Simulation summary

antiperovskite Mn4N [Pm-3m] was studied in HSE, where its maximum site-projected spin moment equals 4.087 Bohr magnetons. Experimentally, Mn4N (Pm-3m) has an ordered moment of 0.9 μB (for Mn, face-centre site).
Within r²SCAN, a two-dimensional crystal of TiCrCl$_{6}$ is found to have a maximum site-projected spin moment of 3.019 Bohr magnetons.
Within r²SCAN, osmium on the ruthenium site in PdRuF$_{6}$ [R$\bar{3}$, no. 148] (site fraction 1/4) is found to have a maximum site-projected spin moment of 1.438 Bohr magnetons.
Within BEEF-vdW, the (10$\bar{1}$0) facet of NiGaF$_{6}$ [R$\bar{3}$, no. 148] (t$_{film}$ = 7.1 Å) is found to have a maximum site-projected spin moment of 2.008 Bohr magnetons.
Cs2NaErF6 [I4/mmm] was studied in r²SCAN (remark: not the ground state), where its maximum site-projected spin moment equals 2.919 Bohr magnetons.
A neutral nitrogen monovacancy in Cs$_{2}$FeNiC$_{6}$N$_{6}$ [Fm$\bar{3}$m, no. 225] (calculated in a cell of 32 atoms) was studied in r²SCAN, where its maximum site-projected spin moment equals 1.702 Bohr magnetons.
Within HSE, the (110) facet of BaMnAs$_{2}$O$_{8}$ [C2/m, no. 12] (t$_{film}$ = 8.9 Å) (remark: not the ground state) is found to have a maximum site-projected spin moment of 2.365 Bohr magnetons.
VGaO$_{3}$ [P6$_{3}$/mmc, no. 194] was studied in mTASK, where its maximum site-projected spin moment equals 2.023 Bohr magnetons.